First-principles data

Compound & Symmetry & Functional & Result \\
\hline
La2Fe5Ni12 & C2/m & r²SCAN & total magnetic moment per atom 1.07 μB per atom \\
CaEu2H6 & P-6 & r2SCAN+rVV10 & E_form -0.70 eV atom⁻¹ \\
LiHgPO4 & P-421m & r2SCAN+rVV10 & E_form -1.98 eV atom⁻¹ \\
Nb2AgC & P63/mmc & r²SCAN & calculated density 8.36 g cm⁻³; formation energy with respect to competing phases 173 meV/atom; N(E_F) 0.52 per eV per atom \\
MnFeCl4 & P21212 & r²SCAN & total magnetic moment per atom 0.00 μB per atom \\
Rb3BiSe3 & P213 & HSEsol & total magnetic moment per atom 0.00 μB per atom \\
NbSeBr & C2/m & r²SCAN & atomic volume 25.6 Å³/atom \\
(C4H8O2)(Br2) & C2/m & r2SCAN+D4 & E_form -0.30 eV atom⁻¹ \\